Simulation summary

Within rev-vdW-DF2//r2SCAN+rVV10, MoO2Cl2 adsorbed on a full inhibitor layer of iodoethane (bound by EtI + H* → C2H5* + HI; 4.5 per nm²), less one molecule per cell, on amorphous Al2O3 with 7.2 OH per nm² (1.11 nm² cell) (remark: not checked against measurements; one patch of a glass that a learned potential made; the slab has a lower form) is found to have an adsorption energy of the intact molecule, negative when bound of -0.84 eV.

Within r2SCAN on r2SCAN+rVV10 geometries, a surface O atom (bonded to 3 Hf, and to Si of the adsorbate; 1.0 Å below the adsorbate-free surface's top heavy atom) beside intact adsorbed SiH2(NHtBu)2 on hydroxyl-covered monoclinic HfO2(-111) with OH densities of 2.3 nm⁻² (terminal) and 2.3 nm⁻² (bridging) (coverage 0.76 per nm²) is found to have an initial-state Bader charge of O (no core hole) of -1.51 e and a QTAIM charge of O in the presence of the core hole, including the hole's charge of -0.91 e.

a dangling bond of N3≡Ga• type near the SiO2 interface with both polar faces of GaN (0.7 Å into the GaN from interface 1, the Ga face, (0001), of GaN against SiO2, total charge 0, reaction: Ga-H + H′2 → Ga-H′ + HH′) was studied in HSE06 (remark: one path at one site in one model; an end point may not be fully relaxed; the path dips below its end; not checked against measurements), where its FS energy vs. lone neutral passivated center and H2(g) equals 0.14 eV.

Within HSE06, interstitial Cu in rutile TiO2 (space group P42/mnm) (remark: a further charge may be stable; a lower state may be missing; this method missed its lab check) is found to have a most positive stable charge state of 3 e and a q_min (lowest stable charge state) of 0.00 e.